compound	space group	theory	electron effective mass m* [mₑ]
NaOsCl6	R-3	r2SCAN+rVV10	3.70
Sc2GeO5	C2/c	r2SCAN	1.30
AcMgIO6	P312	r2SCAN	0.60
KAg3Te2	C2/m	r2SCAN+rVV10	0.18
K2MnPo2	Ibam	r2SCAN+rVV10	0.30
M-yttrium orthotantalate	C2/c	r2SCAN	1.50
AgReO2F4	P-42_1m	r2SCAN+rVV10	16.00
C5H16CrN2O4	P-1	r2SCAN+rVV10	20.00